Calculated properties

| compound | space group | method | remark | E − E(Imm2 order, 62% unlike pairs) [meV atom⁻¹] |
|---|---|---|---|---|
| Ta2CN | Cm, monoclinic | PBE | doubtful: it includes the strain energy of another functional's geometry | -1.431 |